First-principles data

compound, symmetry, system, functional, remark, result
Cu3Sn, P63/mmc, "As substituting for Cu, 1 in 18", rev-vdW-DF2, -, mean density of states in a window of roughly ±0.4 eV centred on EF 0.286 states/eV per atom
Sc6SbSe5, "C2/m, #12", "S replacing Se (SSe) (site 1 of 3), 1 in every 20 substituted", MACE-MPA-0 (machine-learned potential), -, substitutional energy -0.60 eV
RbLi2F3, "I4/mmm, #139", -, DFT (PBEsol), -, heat of formation -2.85 eV/atom
N2S3Cl2, -, "As substituting for S (site 3 of 3) in a sheet, 1 in 15", DFT-LDA, doubtful, computed largest eigenvalue gap in the neighborhood of the Fermi level 0.783 eV
Sr2CuO3, Immm, "Na substituting for Sr, 1 in 10", r2SCAN meta-GGA, -, unit-cell edge length a 3.511 Å; b-axis length 3.893 Å; c-axis lattice parameter 12.52 Å; average distance from the dopant site to its 7 nearest neighbors 2.622 Å; change in average atomic volume -1.412 %
HfZrCS, "P6_3mc, #186", "neutral Zr self-interstitial (Zr_i), supercell of 32 atoms", r2SCAN meta-GGA, -, mean density of states in a window of roughly ±0.4 eV centred on EF 0.299 states/eV per atom
AlGaTeSe4, "I-4, #82", -, DFT (PBEsol), -, heat of formation -0.51 eV/atom
SnGe7S2Se4Te2, "I4mm, #107", -, r2SCAN meta-GGA, doubtful: it includes the strain energy of another functional's geometry, mixing energy relative to Sn4SSe2Te and Ge4SSe2Te in the P4mm structure -3.801 meV atom⁻¹